- single iron atom on the (111) face of gold: r²SCAN+rVV10 shortest interatomic distance to Au at the top of the lowest hopping barrier 2.46 Å, vertical distance above the clean surface's outermost atom at the saddle of the minimum-barrier hop 1.72 Å, Bader charge at the transition state for the most favourable hop 0.68 e, absolute value of the Hirshfeld-projected spin moment on the adatom, easiest-hop TS 3.48 μ_B